Calculated properties

Formula  Space group  System  Method  Remark  Formation energy per atom [eV atom⁻¹]
Y3RhAg2Ga3  P-62m  -  MACE-MPA-0 (machine-learned potential)  -  -0.62
Sr$_2$BeP$_2$  No. 36  -  HSE06  doubtful: it includes the strain energy of another functional's geometry  -1.00
La$_4$PdAg$_3$  No. 123  -  GGA-PBEsol  -  -0.34
BaB$_2$GeO$_6$  No. 148  -  HSE06  -  -2.46
Mg$_2$Cd$_5$HgS$_8$  No. 42  -  r²SCAN  -  -0.93
Cu$_2$GeO$_3$  No. 9  -  r²SCAN  -  -0.98
LaAuAgGe$_2$  No. 119  -  PET-OMAD-S (machine-learned potential)  -  -0.59
La$_2$Rh$_3$NiAs$_4$  No. 115  -  LDA  -  -0.95
Cs$_2$La$_2$SSe$_3$  No. 156  -  PET-OMat-S (machine-learned potential)  -  -1.83
Fe$_6$CoNi$_5$Pt$_2$  No. 38  -  GGA-PBEsol  -  0.00
Pd$_3$TeSe$_3$  No. 8  -  SevenNet-0 (machine-learned potential)  -  -0.34
PdAg5Sn2  P3m1  -  r2SCAN-L  doubtful: it includes the strain energy of another functional's geometry  0.06
BaAg$_2$HfSe$_4$  No. 23  -  LDA  doubtful: it includes the strain energy of another functional's geometry  -0.93
Ca8Bi3AsO2  Amm2  -  GGA-PBEsol  -  -1.62
Hf$_2$Ta$_3$Sb$_4$  No. 8  -  r²SCAN  -  -0.26
K2PdH6  Fm-3m  -  LAK  -  -0.29
ZrW2Cr2MoN6  P312  -  MS-PBEl  -  -0.31
Ag$_2$AlF$_5$  No. 71  -  AM05  doubtful: it includes the strain energy of another functional's geometry  -2.19
CsBrClF  No. 186  -  r²SCAN  -  -1.60
Fe$_2$Co$_3$Pt$_2$  No. 12  -  GGA-PBEsol  -  -0.05
V8Ga2PbSi  I4/mmm  -  GGA-PBEsol  -  -0.14
PtTe$_5$  No. 10  -  rVV10  doubtful: it includes the strain energy of another functional's geometry  -0.12
Mg$_2$ZnCd$_2$O$_5$  No. 8  -  r²SCAN  -  -1.95
YInSe$_3$  No. 156  atomically thin sheet, 1 layer  rVV10  -  -1.08